formula	space group	system	method	remark	result	observed
La2Rh3Cd	R-3m	-	GGA-PBEsol	-	average DOS within approximately ±0.2 eV of the Fermi level 0.624 states/eV per atom; Hill shear modulus 36.13 GPa; VRH Young's modulus 98.61 GPa; elastic tensor component C11 173.9 GPa; elastic tensor component C12 67.21 GPa; elastic tensor component C13 105.7 GPa	-
ZrPtAl	P-62m	-3% axial strain in the [1-100] direction	rev-vdW-DF2	doubtful: the average over energy may be far from the value at the Fermi level itself, and can even change the other way	average DOS within approximately ±0.2 eV of the Fermi level 0.667 states/eV per atom	-
TaPt2S3Se3	Cm	-	vdW-DF-C09	-	average DOS within approximately ±0.2 eV of the Fermi level 0.508 states/eV per atom	-
W2Ru5Ni	Amm2	(001)-plane biaxial strain: -1%	HSE06	-	average DOS within approximately ±0.2 eV of the Fermi level 0.409 states/eV per atom	-
InSbS2	P2/m	-	GGA-PBEsol	-	average DOS within approximately ±0.2 eV of the Fermi level 0.150 states/eV per atom	-
AuSbS	C2/m	-	HSE06	-	average DOS within approximately ±0.2 eV of the Fermi level 0.159 states/eV per atom	-
manganese disulfide (MnS2)	P63mc	-3.6% equibiaxial strain in (0001), other strain components zero	rev-vdW-DF2	-	average DOS within approximately ±0.2 eV of the Fermi level 0.553 states/eV per atom; spin polarization near the Fermi level -12.11 %; largest single-site spin moment (m_max) 2.492 Bohr magnetons; MCA energy (positive for easy-axis anisotropy) -0.061 meV/atom; magnetocrystalline anisotropy constant K (K > 0 for an easy axis) -0.608 MJ/m³; m_L (most magnetic element) -0.001 Bohr magnetons	unstrained MnS2 (Pa-3): ordered moment 5 μB (for Mn, 4.2 K)
Sc2TaCo2	Cmmm	-	r²SCAN	-	average DOS within approximately ±0.2 eV of the Fermi level 1.045 states/eV per atom	-
ordered Ga0.2In0.8As0.2Sb0.8	R3m	+1.5% strain along [0001], no Poisson relaxation	OFR2	-	average DOS within approximately ±0.2 eV of the Fermi level 0.068 states/eV per atom	-
TiAgCoCu	Pmmm	on the lattice of TiRhCoCu	MS2	-	average DOS within approximately ±0.2 eV of the Fermi level 0.904 states/eV per atom; avg. Fermi velocity v_F 2.252 10⁵ m/s; spin polarization near the Fermi level 24.45 %; largest single-site spin moment (m_max) 0.979 Bohr magnetons	-
Nb6CuAsP	P-6	+2.4% biaxial strain in the (0001) plane, other dimensions held	HSE06	-	average DOS within approximately ±0.2 eV of the Fermi level 0.630 states/eV per atom; E_strain 21.27 meV/atom; direction-averaged in-plane stress σ_ip (positive for tension) 8.618 GPa	-
Ag2PdSn	P21/m	+1.5% shear strain between [010] and [100]	r²SCAN	-	average DOS within approximately ±0.2 eV of the Fermi level 0.334 states/eV per atom; E_strain 0.106 meV/atom; tangential stress 0.148 GPa	-
MoVS2Se2	P-6m2	-	r²SCAN	-	average DOS within approximately ±0.2 eV of the Fermi level 0.270 states/eV per atom; spin polarization near the Fermi level -39.21 %; largest single-site spin moment (m_max) 0.996 Bohr magnetons	-
ordered Pd4Se0.5S0.5	P-4	+0.8% axial strain in the [100] direction	BEEF-vdW	-	average DOS within approximately ±0.2 eV of the Fermi level 0.508 states/eV per atom	-
Sr3SiO	Pm-3m	using the Ca3SiO cell parameters	SCAN	-	average DOS within approximately ±0.2 eV of the Fermi level 0.030 states/eV per atom	-
Ti3Co2PtSi3	Cm	+3% strain along [001], no Poisson relaxation	EV93	-	average DOS within approximately ±0.2 eV of the Fermi level 0.713 states/eV per atom	-
Ta3Ru2CN4	P3m1	-	BEEF-vdW	-	average DOS within approximately ±0.2 eV of the Fermi level 0.728 states/eV per atom	-
Pb3SiC	Ima2	-	LDA	-	average DOS within approximately ±0.2 eV of the Fermi level 0.306 states/eV per atom	-
KNdSe2	R-3m	-	PBEsol+SOC	-	average DOS within approximately ±0.2 eV of the Fermi level 1.484 states/eV per atom; largest single-site spin moment (m_max) 2.909 Bohr magnetons; maximum absolute m_orb over all atomic sites 1.981 Bohr magnetons	-
BaZnGa2	Cmcm	-	GGA-PBEsol	-	average DOS within approximately ±0.2 eV of the Fermi level 0.216 states/eV per atom	-
Gd2B3C2	Cmmm	+1.5% strain along [001], no Poisson relaxation	HSE06	-	average DOS within approximately ±0.2 eV of the Fermi level 0.216 states/eV per atom; spin polarization near the Fermi level 13.59 %; largest single-site spin moment (m_max) 7.068 Bohr magnetons	-
ordered Zr0.5Ti0.5SnSe	P4mm	at 4 GPa	GGA-PBEsol	-	average DOS within approximately ±0.2 eV of the Fermi level 0.390 states/eV per atom	-
PtAgCuAl	Pmmm	+1.6% biaxial strain in the (001) plane, other dimensions held	r²SCAN	-	average DOS within approximately ±0.2 eV of the Fermi level 0.348 states/eV per atom; avg. Fermi velocity v_F 7.715 10⁵ m/s; E_strain 8.201 meV/atom; direction-averaged in-plane stress σ_ip (positive for tension) 5.619 GPa	-
Ni2SnCuIn2	P3m1	-	GGA-PBEsol	-	average DOS within approximately ±0.2 eV of the Fermi level 0.575 states/eV per atom	-
Ta3VIr2	Fmm2	using the Ta3VCo2 cell parameters	GGA-PBEsol	-	average DOS within approximately ±0.2 eV of the Fermi level 0.721 states/eV per atom	-
Cu4STe3	P4mm	on the lattice of Fe4STe3	TM	-	average DOS within approximately ±0.2 eV of the Fermi level 0.549 states/eV per atom	-
WIr2Co	Ama2	-	r²SCAN	-	average DOS within approximately ±0.2 eV of the Fermi level 0.459 states/eV per atom; spin polarization near the Fermi level 0.62 %; Hill shear modulus 171.7 GPa; VRH Young's modulus 438.0 GPa; largest single-site spin moment (m_max) 1.423 Bohr magnetons; E − E(Amm2) 10.60 meV/atom	-
In4NPSb2	R3m	-	SCAN	-	average DOS within approximately ±0.2 eV of the Fermi level 0.144 states/eV per atom	-
Ca3TaO6	C2/m	(100)-plane biaxial strain: +4.5%	AM05	-	average DOS within approximately ±0.2 eV of the Fermi level 0.867 states/eV per atom; E_strain 32.42 meV/atom; direction-averaged in-plane stress σ_ip (positive for tension) 8.377 GPa	-
Cr3Fe3Ge2	R32	using the Cr3Mo3Ge2 cell parameters	MS-B86bl	-	average DOS within approximately ±0.2 eV of the Fermi level 0.827 states/eV per atom; spin polarization near the Fermi level -21.68 %; largest single-site spin moment (m_max) 2.445 Bohr magnetons	-
NiCu2	Cmmm	-	LDA (VWN)	-	average DOS within approximately ±0.2 eV of the Fermi level 0.675 states/eV per atom	-
Fe3CoMn2	C2/m	+1.6% biaxial strain in the (001) plane	HSEsol	-	average DOS within approximately ±0.2 eV of the Fermi level 0.393 states/eV per atom; spin polarization near the Fermi level -47.65 %; largest single-site spin moment (m_max) 3.560 Bohr magnetons	-